ZnLiPTe3Se (No. 1)
functional: PET-OMAD-S (machine-learned potential)
energy of formation: -0.26 eV/atom

ZnAlInO4 (No. 160), (11-20) surface, 8.2 Å film
functional: r2SCAN
electron affinity: 3.97 eV